* Ga2Co2CaB (#123): r²SCAN Ca 3d projected DOS at the Fermi level (states/eV per Ca atom) 0.15, Co 3d projected DOS at the Fermi level (states/eV per Co atom) 0.53, Ga 4s projected DOS at the Fermi level (states/eV per Ga atom) 0.018, Ga 4p projected DOS at the Fermi level (states/eV per Ga atom) 0.19, B 2p projected DOS at the Fermi level (states/eV per B atom) 0.12
* Nb2MgC (#194): r²SCAN DOS at the Fermi level 0.33 per eV per atom
* NbSeCl3 (#13): r2SCAN+rVV10 average partial charge on niobium by Bader partitioning 1.91 e, average partial charge on selenium by Bader partitioning -0.19 e, average partial charge on chlorine by Bader partitioning -0.57 e
* Sc4Ta2Al3C3 (C2/c): r²SCAN DOS(EF) (with SOC) 0.46 per eV per atom, E_coh (SOC) 6.02 eV/atom